First-principles data

| Crystal | Symmetry | System | Functional | Result |
|---|---|---|---|---|
| A15 Cr3Rh | Pm-3n | Hf substituting for Rh, 12.5% Hf | PBEsol | average DOS within approximately ±0.4 eV of the Fermi level 1.319 states/eV per atom; DOS spin polarization near EF 0.72 % |
| Ti2NbMo5 | I4/mmm | - | AM05 | average DOS within approximately ±0.4 eV of the Fermi level 1.015 states/eV per atom |